DFT results

| compound | case | functional | remark | ΔH_rxn(298 K) [eV] |
|---|---|---|---|---|
| the reaction Ni(PF3)4(g) + 1/2 Si2H6(g) → NiSi(s) + 4 PF3(g) + 3/2 H2(g) | - | ωB97M(2) with measured sublimation enthalpies and rev-vdW-DF2's formation energy of the solid | the same calculation in ωB97M-V missed its lab check | 2.44 |
| reaction Ti(CH3)Cl3(g) + [AlCl3]2(g) + 7/2 H2(g) → TiAl(s) + Al(CH3)Cl2(g) + 7 HCl(g) | - | ωB97M(2) with measured sublimation enthalpies and rev-vdW-DF2's formation energy of the solid | the same calculation in ωB97M-V missed its lab check | 7.42 |
| gas-to-solid reaction forming one NiSi2(s) from Ni(PF3)4(g) and 2 SiH3Cl(g), with 4 PF3(g), 2 H2(g) and 2 HCl(g) as by-products | - | ωB97M-V with measured sublimation enthalpies and rev-vdW-DF2's formation energy of the solid | this method missed its lab check | 1.19 |
| reaction Rh(C2H4)2(acac)(g) + 9 O2(g) → Rh(s) + 9 CO2(g) + 11/2 H2(g) + 2 H2O(g) | acac: acetylacetonate | ωB97M-V with measured sublimation enthalpies | this method missed its lab check | -38.32 |
| reaction Co(EtCp)2(g) + 2/3 Si3H8(g) → CoSi2(s) + 2 cyclo[C(CHCH3)CHCHCHCH](g) + 11/3 H2(g) | - | ωB97M-V with measured sublimation enthalpies and rev-vdW-DF2's formation energy of the solid | this method missed its lab check | -0.31 |
| the reaction 3 MoO2Br2(g) + 4 CO(g) → Mo(s) + 2 MoOBr3(g) + 4 CO2(g) | - | ωB97M(2) with measured sublimation enthalpies | the same calculation in ωB97M-V missed its lab check | -1.95 |
| the reaction PtCl2(CO)2(g) + 2 SiH3CH3(g) → PtSi(s) + SiCl2(g) + 2 CO(g) + 3 H2(g) + 2 CH3(g) | - | CCSD(T) with measured sublimation enthalpies and rev-vdW-DF2's formation energy of the solid | - | 2.75 |
| reaction Co(EtCp)2(g) + AlI3(g) + 5 H2(g) → CoAl(s) + 7 C2H4(g) + 3/2 I2(g) | - | ωB97M-V with measured sublimation enthalpies and rev-vdW-DF2's formation energy of the solid | this method missed its lab check | 3.33 |
| reaction TaI5(g) + 7/3 [AlI3]2(g) + 7 H2(g) → Al3Ta(s) + 5/3 AlI3(g) + 14 HI(g) | - | ωB97M-V with measured sublimation enthalpies and rev-vdW-DF2's formation energy of the solid | this method missed its lab check | 11.97 |
| reaction 3 IrCl(CO)3(g) + 13/4 Si2H6(g) → Ir3Si5(s) + 3/2 SiCl2(g) + 9 CO(g) + 39/4 H2(g) | - | CCSD(T) with measured sublimation enthalpies and rev-vdW-DF2's formation energy of the solid | - | -2.94 |
| reaction Ru(CH2CHCHCH2)(PhEt)(g) + 12 O2(g) → Ru(s) + 12 CO2(g) + 8 H2(g) | PhEt: ethylbenzene | CCSD(T) with measured sublimation enthalpies | - | -51.19 |
| reaction 2 CoCp(CO)2(g) + 1/2 Si2Cl6(g) + 5/2 H2(g) → Co2Si(s) + 2 CpH(g) + 4 CO(g) + 3 HCl(g) | - | ωB97M-V with measured sublimation enthalpies and rev-vdW-DF2's formation energy of the solid | this method missed its lab check | 0.58 |
| reaction Sc(MeCp)3(g) + 3/2 [AlCl3]2(g) + 3 H2(g) → Al3Sc(s) + 3 cyclo[C(CH2)CHCHCHCH](g) + 9 HCl(g) | - | ωB97M-V with measured sublimation enthalpies and rev-vdW-DF2's formation energy of the solid | this method missed its lab check | 16.83 |
| reaction 3 Al(CH3CH(CH2)CH3)3(g) + 4 Ti(CH3)Cl3(g) → Al3Ti(s) + 3 TiCl4(g) + 5/2 CH3CH(CH3)CH3(g) + 13/2 CH3C(CH2)CH3(g) + 4 CH4(g) | - | CCSD(T) with measured sublimation enthalpies and rev-vdW-DF2's formation energy of the solid | - | -1.33 |
| reaction Ru(CO)4(g) + 3 [AlH(CH3)2]2(g) → RuAl6(s) + 4 CO(g) + 3 H2(g) + 12 CH3(g) | - | CCSD(T) with measured sublimation enthalpies and rev-vdW-DF2's formation energy of the solid | - | 20.50 |
| reaction Ti(N(CH3)2)2Cl2(g) + 3 SiH4(g) → TiSi2(s) + 2 CH3NCH2(g) + SiCl2(g) + 7 H2(g) | - | ωB97M-V with measured sublimation enthalpies and rev-vdW-DF2's formation energy of the solid | this method missed its lab check | 2.87 |